We ran PBEsol on neutral antisite zinc on the gallium sublattice (Zn_Ga) (4-fold site) in ZnGa5O8 [I-4m2] (28-atom supercell) and found that its electronic density of states near the Fermi level (within about 0.4 eV) is 0.044 states/eV per atom. When Hf2Ru [I4/mmm] is calculated with LAK, the electronic density of states near the Fermi level (within about 0.4 eV) is 0.899 states/eV per atom. When Mn substituting for Sc in ScCoNiGa [F-43m] (1 in 8) is calculated with HSE06, the electronic density of states near the Fermi level (within about 0.4 eV) is 0.305 states/eV per atom, the spin polarization ratio near the Fermi energy is 24.27 %, the net spin magnetization integrated over the cell is 13.28 μB and the largest single-site spin moment (m_max) is 3.979 μB. When a platinum dopant on a lead site (Pt_Pb) in PbO2 [Pnma] (1 in every 8 substituted) is calculated with vdW-DF3-opt1 (remark: doubtful: the average over energy may be far from the value at the Fermi level itself, and can even change the other way), the electronic density of states near the Fermi level (within about 0.4 eV) is 0.278 states/eV per atom.